First-principles data

A (101)-oriented surface of In4 Sc4 Y5 (space group I4/m, #87) (13.2 Å film) was studied in MACE-MPA-0 (machine-learned potential), where its γ_surf equals 1.11 J/m^2.

Ga1 Pt8 (space group I4/mmm, #139) was studied in r2SCAN meta-GGA, where its lattice parameter a equals 8.305 Å and its c-axis lattice parameter equals 3.947 Å.

A neutral O vacancy (site 4 of 4) in lithium yttrium double tungstate (LiYW2O8) (space group P2/c, #13) (48-atom cell) was studied in r2SCAN meta-GGA, where its average nearest-neighbor outward relaxation at the defect site equals 0.197 Å and its maximum change in position of a host atom equals 0.583 Å.

Within MS1, Ni substituting for Si in Si2CN4 (space group Aea2) (12.5% Ni) is found to have a cell spin magnetic moment of 4 Bohr magnetons and a highest spin magnetic moment among all atomic sites of 1.890 Bohr magnetons.

Cd4 Ge1 O16 Sn5 (space group P-1, #2) was studied in HSE06 hybrid DFT, where its lattice parameter a equals 6.287 Å, its length of lattice vector b equals 6.371 Å and its c-axis lattice parameter equals 9.394 Å.

In substituting for Ge (5-fold site) in Ba2MgAu4Ge3 (space group C222) (1 in 9) was studied in SG4 (remark: doubtful: it includes the strain energy of another functional's geometry), where its substitutional energy equals 0.12 eV.

Within DFT (PBEsol), Fe substituting for Hg in Cu2HgSiSe4 (space group Pmn21) (1 in 4) is found to have a cell spin magnetic moment of 4 Bohr magnetons and a highest spin magnetic moment among all atomic sites of 3.082 Bohr magnetons.

Within r2SCAN+SOC, a (010)-oriented surface of Ga2 Pd6 Sc1 (space group C2/m, #12) (9.0 Å film) (remark: doubtful: it includes the strain energy of another functional's geometry) is found to have a γ_surf of 1.20 J/m^2.

Within r2SCAN meta-GGA, Cd substituting for Au in NiAu4Cu2 (space group I4/mmm) (6.25% Cd) is found to have a near-Fermi-level density of states (DOS, window half-width ≈ 0.4 eV) of 0.435 states/eV per atom.

A (001)-oriented surface of Sc1 W1 (space group P4/nmm, #129) (15.0 Å film) was studied in HSE06 hybrid DFT (remark: doubtful: it includes the strain energy of another functional's geometry), where its γ_surf equals 0.78 J/m^2.

Within rev-vdW-DF2, a (001) film of RhPt3In (about 8 Å thick ({110} on the underlying tetragonal axes), with Cd for the outermost In) is found to have a near-Fermi-level density of states (DOS, window half-width ≈ 0.2 eV) of 1.147 states/eV per atom.

Within DFT (PBEsol), Ga2 Hf1 Zr2 (space group P4/mbm, #127) is found to have an enthalpy of formation of -0.57 eV/atom.

Within r2SCAN meta-GGA, Mg-site Ni in trimagnesium dinitride (Mg3N2) (space group Ia-3, #206) (1 in 24) is found to have a substitutional energy of 2.60 eV.

Ga3 Pt1 Y4 (space group P1, #1) was studied in MS-B86bl, where its near-Fermi-level density of states (DOS, window half-width ≈ 0.4 eV) equals 0.765 states/eV per atom.

S-site Cl in Ag1 Pt2 S4 (space group I4_1/amd, #141) (1 in 16) was studied in r2SCAN meta-GGA, where its substitutional energy equals -0.40 eV.

Within HSE06 hybrid DFT, a (110)-oriented surface of Ni8 Ru1 (space group I4/mmm, #139) (10.5 Å film) is found to have a magnetic moment of 1.01 μB per atom.